{"compound": "B3 BeTe", "system": "based on the r2SCAN crystal structure", "measured": "refractive index 2.65 (at 589 nm)", "method": "PBEsol", "remark": "on the structure from r²SCAN, of the electrons alone, at long wavelengths", "optical index n": 2.74, "linear birefringence": 0.000}
{"compound": "orthorhombic TmFeO3", "method": "B3LYP", "remark": "of the electrons alone, at long wavelengths", "optical index n": 2.29, "linear birefringence": 0.0668}
{"compound": "BaY2ZnO5", "space_group": "Pnma, No. 62", "method": "r2SCANh", "remark": "of the electrons alone, at long wavelengths", "optical index n": 2.00, "linear birefringence": 0.0184}
{"compound": "Ba3V4O13", "space_group": "C2/c, No. 15", "method": "r2SCANh", "remark": "of the electrons alone, at long wavelengths", "optical index n": 1.79, "linear birefringence": 0.0480}
{"compound": "monoclinic Bi3FeMo2O12", "method": "revPBE", "remark": "of the electrons alone, at long wavelengths", "optical index n": 2.40, "linear birefringence": 0.194}
{"compound": "(NH4)6Sb4(SO4)3F12", "space_group": "P3", "system": "on the r2SCAN+D4 structure", "method": "r²SCAN", "remark": "of the electrons alone, at long wavelengths", "optical index n": 1.60, "linear birefringence": 0.00916}
{"compound": "Ba5Nb4O15", "space_group": "P-3m1", "method": "HSEsol", "remark": "of the electrons alone, at long wavelengths", "optical index n": 2.11, "linear birefringence": 0.117}
{"compound": "chalcopyrite CdSiAs2", "space_group": "I-42d", "method": "revPBE+D3", "remark": "of the electrons alone, at long wavelengths", "optical index n": 3.57, "linear birefringence": 0.0216}
{"compound": "Ba(N3)2", "space_group": "P21/m", "method": "r2SCAN0", "remark": "of the electrons alone, at long wavelengths", "optical index n": 1.68, "linear birefringence": 0.299}
{"compound": "ilmenite-type MgTiO3", "measured": "refractive index 2.19 (geikielite (hexagonal), mean index)", "method": "B3LYP", "remark": "of the electrons alone, at long wavelengths", "optical index n": 2.03, "linear birefringence": 0.246}
{"compound": "bismuthinite (Bi2S3)", "space_group": "Pnma", "method": "BLYP", "remark": "it relaxed far from the starting structure; of the electrons alone, at long wavelengths", "optical index n": 2.94, "linear birefringence": 1.09}
{"compound": "perovskite KMgF3", "space_group": "Pm-3m", "measured": "refractive index 1.404 (at 632.8 nm)", "method": "revPBE+D3", "remark": "of the electrons alone, at long wavelengths", "optical index n": 1.43, "linear birefringence": 0.000}